DFT results

Within DFT (LDA), a PtSe2-supported PtSSe layer (S-Pt-Se bottom to top) in AbC BcA registry (stacking listed bottom to top, anions in uppercase, layers strained to a common in-plane lattice constant) (remark: not checked against measurements) is found to have a ΔE relative to AbC AbC stacking of 127.93 meV per unit cell, a vertical distance between the nearest atomic planes of adjacent layers of 2.891 angstrom, an electrostatic potential step Δφ across the slab (vacuum above minus below) of 464.9 mV, an interlayer C-mode frequency (rigid-layer approximation) of 11.0 1/cm and an ω_LBM (rigid layers) of 29.6 1/cm.

Within HSE06-D3(BJ) on r2SCAN+rVV10 geometries, ZrSSe (S/Zr/Se, bottom to top) atop monolayer SnS2, AbC CaB stacking (stacking listed bottom to top, anions in uppercase, layers strained to a common in-plane lattice constant) (remark: not checked against measurements; sensitive to the layer spacing, which this method didn't relax) is found to have a ΔE relative to AbC AbC stacking of 119.28 meV per unit cell.

a parallel bilayer of CdI2-type ZnI2 with its upper layer shifted 5/6 of the cell's long diagonal from AbC CaB stacking (sites lettered from the bottom, anions in capitals, AbC AbC is at 1/3) was studied in r2SCAN+rVV10 (remark: not checked against measurements), where its ΔE relative to AbC AbC stacking equals 41.33 meV per unit cell and its vertical distance between the nearest atomic planes of adjacent layers equals 3.939 angstrom.

a bilayer of ZrSSe (S-Zr-Se from the bottom) on HfSe2 with its upper layer shifted 5/12 of the cell's long diagonal from AbC CaB stacking (sites lettered from the bottom, anions in capitals, strained to a common lattice, AbC AbC is at 1/3) was studied in r2SCAN+rVV10 (remark: not checked against measurements), where its ΔE relative to AbC AbC stacking equals 11.66 meV per unit cell, its vertical distance between the nearest atomic planes of adjacent layers equals 3.133 angstrom and its electrostatic potential step Δφ across the slab (vacuum above minus below) equals -85.2 mV.

a bilayer of PtSSe (Se-Pt-S from the bottom) on PtSSe (S-Pt-Se from the bottom) with its upper layer shifted 1/6 of the cell's long diagonal from AbC CaB stacking (stacking letters run upward from the bottom, anion sites capitalized, AbC AbC falls at 1/3) was studied in r2SCAN+rVV10 (remark: not checked against measurements), where its ΔE relative to AbC AbC stacking equals 50.02 meV per unit cell and its vertical distance between the nearest atomic planes of adjacent layers equals 3.570 angstrom.